Computed values

H-covered Si(001)-2×1, strained by +1.5% in its plane, neutral S atom on Si's site, 2.44 nm² cell
functional: r2SCAN+rVV10
remark: includes a rearrangement of the surface
mean S–host bond length ⟨d⟩ at a site in the outermost atomic layer: 2.34 angstrom
avg. S-host bond length (S in atomic layer 2): 2.29 angstrom
average S bond length to host neighbours, layer 3 (between dimer rows): 2.35 angstrom
mean S–host bond distance at a third-layer site beneath a dimer row: 2.29 angstrom